Simulation summary

When Au2GeBi [R-3m] is calculated with r²SCAN, the unscreened Drude ħω_p is 8.31 eV, the minimum unscreened ħω_p over polarizations is 7.65 eV, the first (lowest) plasmon energy is 9.95 eV, the negative of the ratio of the real to the imaginary part of the permittivity at 633 nm is 0.99, the αs (opaque sample) is 18 % and the T_vis of a 10 nm film is 14 %.
We ran r²SCAN on La4NiB14 [P4/mnc] and found that its unscreened Drude ħω_p is 2.20 eV, its minimum unscreened ħω_p over polarizations is 1.97 eV, its first (lowest) plasmon energy is 15.76 eV, its αs (opaque sample) is 52 %, its T_vis of a 10 nm film is 41 % and its energy width ΔE of the hyperbolic window is 0.00 eV.
We ran r²SCAN on La2MgRh3Ge4 [P-4m2] and found that its unscreened Drude ħω_p is 3.86 eV, its minimum unscreened ħω_p over polarizations is 2.28 eV, its first (lowest) plasmon energy is 14.92 eV, its negative of the ratio of the real to the imaginary part of the permittivity at 633 nm is 0.31, its αs (opaque sample) is 42 % and its T_vis of a 10 nm film is 39 %.
We ran r²SCAN on TiMoB2 [Pmc21] and found that its unscreened Drude ħω_p is 2.89 eV, its minimum unscreened ħω_p over polarizations is 2.62 eV, its first (lowest) plasmon energy is 22.86 eV, its αs (opaque sample) is 44 %, its T_vis of a 10 nm film is 21 % and its energy width ΔE of the hyperbolic window is 0.00 eV.